DFT-r2SCAN gives hexagonal Laves phase WBe₂ an absorption cross section per particle volume (C_abs/V) for a small sphere immersed in water, 400 to 700 nm of 11 μm²/μm³ and an absorption cross section per particle volume (C_abs/V) for a small sphere immersed in water, 700 to 1350 nm of 3.8 μm²/μm³. DFT-r2SCAN gives LuPb₃ in Pm-3m an absorption cross section per particle volume (C_abs/V) for a small sphere immersed in water, 400 to 700 nm of 13 μm²/μm³ and an absorption cross section per particle volume (C_abs/V) for a small sphere immersed in water, 700 to 1350 nm of 2.7 μm²/μm³. DFT-r2SCAN predicts that TiRh₄Zn₂In in P4/mmm has an absorption cross section per particle volume (C_abs/V) for a small sphere immersed in water, 400 to 700 nm of 10 μm²/μm³ and an absorption cross section per particle volume (C_abs/V) for a small sphere immersed in water, 700 to 1350 nm of 4.3 μm²/μm³. DFT-r2SCAN predicts that Zr₂Pd₉Ag in P4/mmm has an absorption cross section per particle volume (C_abs/V) for a small sphere immersed in water, 400 to 700 nm of 10 μm²/μm³ and an absorption cross section per particle volume (C_abs/V) for a small sphere immersed in water, 700 to 1350 nm of 4.5 μm²/μm³. DFT-r2SCAN gives LaIrP in I4₁md an absorption cross section per particle volume (C_abs/V) for a small sphere immersed in water, 400 to 700 nm of 15 μm²/μm³ and an absorption cross section per particle volume (C_abs/V) for a small sphere immersed in water, 700 to 1350 nm of 5.8 μm²/μm³. DFT-r2SCAN predicts that SrScAu₂ in Fm-3m has an absorption cross section per particle volume (C_abs/V) for a small sphere immersed in water, 400 to 700 nm of 29 μm²/μm³ and an absorption cross section per particle volume (C_abs/V) for a small sphere immersed in water, 700 to 1350 nm of 8.6 μm²/μm³. DFT-r2SCAN gives MoFeSi in F-43m an absorption cross section per particle volume (C_abs/V) for a small sphere immersed in water, 400 to 700 nm of 8.2 μm²/μm³ and an absorption cross section per particle volume (C_abs/V) for a small sphere immersed in water, 700 to 1350 nm of 0.81 μm²/μm³. DFT-r2SCAN predicts that BaIr₂Sn₂ in I4/mmm has an absorption cross section per particle volume (C_abs/V) for a small sphere immersed in water, 400 to 700 nm of 20 μm²/μm³ and an absorption cross section per particle volume (C_abs/V) for a small sphere immersed in water, 700 to 1350 nm of 8.1 μm²/μm³. DFT-r2SCAN gives ScNi2Ga2 in I4/mmm an absorption cross section per particle volume (C_abs/V) for a small sphere immersed in water, 400 to 700 nm of 20 μm²/μm³ and an absorption cross section per particle volume (C_abs/V) for a small sphere immersed in water, 700 to 1350 nm of 6.3 μm²/μm³. DFT-r2SCAN predicts that MgAu7 in Fm-3m has an absorption cross section per particle volume (C_abs/V) for a small sphere immersed in water, 400 to 700 nm of 30 μm²/μm³ and an absorption cross section per particle volume (C_abs/V) for a small sphere immersed in water, 700 to 1350 nm of 1.2 μm²/μm³. DFT-r2SCAN predicts that TiNbVMo in F-43m has an absorption cross section per particle volume (C_abs/V) for a small sphere immersed in water, 400 to 700 nm of 11 μm²/μm³ and an absorption cross section per particle volume (C_abs/V) for a small sphere immersed in water, 700 to 1350 nm of 4.2 μm²/μm³. DFT-r2SCAN predicts that MgRh₂Zn₂ in C2/m has an absorption cross section per particle volume (C_abs/V) for a small sphere immersed in water, 400 to 700 nm of 19 μm²/μm³ and an absorption cross section per particle volume (C_abs/V) for a small sphere immersed in water, 700 to 1350 nm of 5.3 μm²/μm³. DFT-r2SCAN gives V5WMo6 in Immm an absorption cross section per particle volume (C_abs/V) for a small sphere immersed in water, 400 to 700 nm of 10 μm²/μm³ and an absorption cross section per particle volume (C_abs/V) for a small sphere immersed in water, 700 to 1350 nm of 4.0 μm²/μm³. DFT-r2SCAN gives Zr₅Cu₄Zn in P4/mmm an absorption cross section per particle volume (C_abs/V) for a small sphere immersed in water, 400 to 700 nm of 19 μm²/μm³ and an absorption cross section per particle volume (C_abs/V) for a small sphere immersed in water, 700 to 1350 nm of 6.0 μm²/μm³. DFT-r2SCAN predicts that Ta₂AlC MAX phase in P6₃/mmc has an absorption cross section per particle volume (C_abs/V) for a small sphere immersed in water, 400 to 700 nm of 12 μm²/μm³ and an absorption cross section per particle volume (C_abs/V) for a small sphere immersed in water, 700 to 1350 nm of 5.9 μm²/μm³. DFT-r2SCAN predicts that Ca₂Au₂InAl₃ in Cm has an absorption cross section per particle volume (C_abs/V) for a small sphere immersed in water, 400 to 700 nm of 12 μm²/μm³ and an absorption cross section per particle volume (C_abs/V) for a small sphere immersed in water, 700 to 1350 nm of 6.4 μm²/μm³.